First-principles data

Ag2Sc2TiS6 in P-31m
functional: r²SCAN
root-mean-square displacement of sulfur along the c axis at 298 K: 0.097 Å
u_rms of S perpendicular to c at 298 K: 0.090 Å

In₂CaO₄ in Pnma
functional: r²SCAN
u_rms(Ca) along a at 298 K: 0.089 Å
u_rms(Ca) along b at 298 K: 0.076 Å
root-mean-square displacement of calcium along the c axis at 298 K: 0.082 Å
u_rms(In) along a at 298 K: 0.067 Å
u_rms(In) along b at 298 K: 0.060 Å
root-mean-square displacement of indium along the c axis at 298 K: 0.062 Å

6H-WCr₂Ba₃O₉ in P6₃/mmc
functional: r2SCAN+U
root-mean-square displacement of oxygen along the c axis at 298 K: 0.077 Å
u_rms of O perpendicular to c at 298 K: 0.078 Å

Ag2MnSnS4 in I-4
functional: r²SCAN
root-mean-square displacement of silver along the c axis at 298 K: 0.195 Å
u_rms of Ag perpendicular to c at 298 K: 0.185 Å
root-mean-square displacement of manganese along the c axis at 298 K: 0.129 Å
u_rms of Mn perpendicular to c at 298 K: 0.137 Å
root-mean-square displacement of tin along the c axis at 298 K: 0.113 Å
u_rms of Sn perpendicular to c at 298 K: 0.114 Å